Simulation summary

r2SCAN predicts that Al (Fm-3m, cubic) (stretched along [111] with all other stress components relaxed to a constant 2 GPa hydrostatic tension, stress and strain in excess of their hydrostatic values) (remark: past the first instability in r2SCAN) has a distance between the Al-Al neighbours that the load stretches most (at 17.5% tensile strain) of 3.159 Å, a distance between the Al-Al neighbours that the load stretches most (at 20% tensile strain) of 3.207 Å, a distance between the Al-Al neighbours that the load stretches most (at 22.5% tensile strain) of 3.257 Å, a distance between the Al-Al neighbours that the load stretches most (at 25% tensile strain) of 3.306 Å and a distance between the Al-Al neighbours that the load stretches most (at 27.5% tensile strain) of 3.356 Å.
r2SCAN gives intermetallic PtAl$_{2}$ (Fm-3m, cubic) (C1 (fluorite) structure, fully relaxed tensile deformation in the [100] direction) (remark: past the first instability in r2SCAN) a distance between the Al-Al neighbours that the load stretches most (at 10% tensile strain) of 3.244 Å, a distance between the Al-Al neighbours that the load stretches most (at 12.5% tensile strain) of 3.318 Å, a distance between the Al-Al neighbours that the load stretches most (at 15% tensile strain) of 3.392 Å, a distance between the Al-Al neighbours that the load stretches most (at 17.5% tensile strain) of 3.466 Å, a distance between the Al-Al neighbours that the load stretches most (at 20% tensile strain) of 3.539 Å and a distance between the Al-Al neighbours that the load stretches most (at 22.5% tensile strain) of 3.613 Å.